Simulation summary

The reaction O-Ti(NMe2)3* → O-TiH(NMe2)2* + MeN=CH2 (β-hydride elimination; following O-H* + Ti(NMe2)4 → O-Ti(NMe2)3* + HNMe2; the grafted Ti is bonded to one O of the surface) on hydroxylated anatase TiO2(001), with 4.7 terminal OH per nm² (1.28 nm² cell) was studied in r²SCAN+rVV10 (remark: the saddle may be that of another motion; the starting surface has a lower form), where its d(Ti–H) at the TS (bond formed) equals 1.75 Å, its R(C-H) in the transition-state geometry, bond broken equals 2.26 Å, its R(Ti-N) in the transition-state geometry, bond broken equals 2.40 Å and its lower bound on ν$_{imag}$ at the transition state equals 81 cm⁻¹.